compound  symmetry  case  functional  remark  result
gaseous TaF2  -  name: tantalum difluoride  ωB97M-V//ωB97X-D3(BJ)  a ground state's spin is unsure  weight of Ta-centered 5d orbitals in the vertical-ionization hole orbital 97 %; √⟨r²⟩ of the orbital emptied upon vertical ionization 1.3 Å
Al  Fm-3m  open step along [11-2] on the (111) surface, unreconstructed, one layer high, from the vicinal (465) surface with terraces 14.2 Å wide, for the Al atom with 11 neighbours within 3.41 Å  GGA-PBEsol  -  atomic shift from the bulk-truncated position perpendicular to the vicinal plane (positive toward the vacuum) 0.06 Å; average relative bond-length change Δd/d_bulk 0.6 %
(010) 180° domain wall in orthorhombic Pca21 HfO₂  -  locally Pbca wall with reversed tetragonal pattern and polar layers in register, biaxial strain +1% across the polar axis  HSE06 on r2SCAN+rVV10 geometries  not checked against measurements  domain wall energy per unit area 5.9 mJ/m²; barrier for the whole wall to move one step, with oxygen staying in its cation tetrahedron 595.8 mJ/m²
[Ba(OH)₂(H₂O)₅] (solvent: water)  -  distorted capped trigonal prismatic, singlet  ωB97M-V/SMD//B3LYP-D4 with no outer waters  -  HOMO eigenvalue -9.891 eV; energy of the lowest unoccupied molecular orbital (which may be diffuse) 0.359 eV; gas-to-solution transfer energy (continuum solvent model) -173.8 kJ mol⁻¹; μ 13.28 D
OH-terminated amorphous SiO₂ (4.1 OH nm⁻²)  -  reaction O-H* + Hf(NEtMe)4 → O-Hf(NEtMe)3* + HNEtMe (with further changes of bonds; Hf(NEtMe)4 = tetrakis(ethylmethylamido)hafnium), A = 1.45 nm², P = 10 Pa  transition-state theory on optB88-vdW//r2SCAN+rVV10  not checked against measurements; an upper limit; one patch of a glass that a learned potential made; other bonds change too; the slab has a lower form  k_B T² d ln k_des/dT for the gaseous product at 250 °C 1.32 eV; decadic logarithm of the rate constant for release of the gaseous product from the surface in s⁻¹ at 250 °C 5.4
gas-phase ion-pair formation e⁻ + AlMe2(OMe) → AlMe2⁺ + OCH3⁻ + e⁻  -  -  PBE0-D3(BJ)//ωB97X-D3(BJ)  not checked against measurements  0 K thermochemical threshold energy 9.53 eV
amorphous InGaZnO₄ with a surface OH density of 6.9 nm⁻²  -  Cl atom (bonded to Si) of intact adsorbed SiH2Cl2, at a coverage of 0.86/nm²  HSE06 ΔSCF on r2SCAN+rVV10 geometries  its lab check passed, but had no case like this; one small patch, and a learned potential made the glass; the surface is metastable, as it has a lower form; at best metastable, as a reacted form is lower  E_B(Cl 2p3/2) (adsorbate-free surface E_vac = 0, calibrated to one experimental line) 204.51 eV
aluminum nitride (AlN)  -  interstitial carbon, overall spin moment 0 μB when the defect charge is +2, 1 μB when it is +1, metastable arrangement when it is +2  DD-r2SCAN  one vibration describes it poorly; such values missed their lab check  HR factor, q = +2, starting at the q = +1 geometry 16; energy of the effective phonon mode at charge +2, 1D configuration coordinate for the +2/+1 transition 90 meV; HR factor, q = +1, starting at the q = +2 geometry 16; energy of the effective phonon mode at charge +1, 1D configuration coordinate for the +2/+1 transition 96 meV
the reactant complex of the gas-phase reaction Zr(N(CH3)2)4 + cyclo[OSiH2OSiH2] → Zr(OSiH2OSiH2N(CH3)2)(N(CH3)2)3  -  singlet; second reactant: a molecular model of a siloxane ring of two Si; surface modeled: silica  ωB97M-V//ωB97X-D3(BJ)  not checked against measurements  H_rel (298 K, separated reactants as zero) -74.5 kJ mol⁻¹
gaseous SnH3(NH2)  -  name: amidotrihydridotin  r2SCAN-D4//ωB97X-D3(BJ)  not checked against measurements; the ion is at best metastable  EA (adiabatic) -0.11 eV; vertical photodetachment energy of the anion 0.99 eV
gaseous MoCp(CO)2(NO)⁺  -  doublet, cation of: dicarbonyl(cyclopentadienyl)(nitrosyl)molybdenum  ωB97X-D3(BJ)  -  Hirshfeld charge of the molybdenum atom 0.49 e; Hirshfeld charge on the Cp ligand 0.26 e; Hirshfeld fragment charge of each CO ligand 0.14 e; Hirshfeld charge on the nitrosyl ligand -0.02 e; Hirshfeld atomic spin population of molybdenum 0.85; Hirshfeld spin population on the Cp ligand 0.09
Ta(110) with 3.3 Cl per nm² on its terrace  -  etch step *TaCl + *Cl → TaCl2(g) (the Ta is an adatom, and takes Cl from the terrace), 1.23 nm² cell  RPBE//r2SCAN+rVV10  not checked against measurements  ΔE_rxn before desorption of the products -0.29 eV